DFT results

Q: What does HSE06 without dispersion (on r2SCAN+rVV10's structures) give for Sb2TeSe2 (C2/m) (scheme: MBD-FI, parts: chains)?
A: The HSE06 chain binding energy without vdW correction is 103 meV/Å.